First-principles data

Q: What does r2SCAN+U give for Sr3Mn2O6 (space group I4/mmm, #139) (remark: without LO-TO splitting)?
A: The top zone-centre optical mode is 560 cm-1.

Q: What does r2SCAN+rVV10 give for MgCd4Te5 (space group R3m, #160) (calculated at 300 K)?
A: The median mean free path Λ of thermal energy carriers is 130 nm, the κ-weighted median phonon speed is 1.6 km/s and the median lifetime of heat-carrying phonons is 80 ps.

Task: estimate the r2SCAN+U result for Sr3TiV2O9 (space group C2, #5).
Answer: F_vib(50 K) 61 meV atom⁻¹, F_vib(100 K) 59 meV atom⁻¹, F_vib(200 K) 50 meV atom⁻¹, F_vib(298 K) 32 meV atom⁻¹, F_vib(600 K) -59 meV atom⁻¹ and F_vib(1000 K) -236 meV atom⁻¹

Q: What does r2SCAN+rVV10 give for ScInS3 (space group Cmc21, #36) (calculated at 600 K)?
A: The size of cubic forces relative to harmonic forces in per cent for classical thermal motion is 28, the 4ph percentage of the scattering rate of heat-carrying modes is 19 and the percent of lattice heat conduction due to interband phonon tunneling is 8.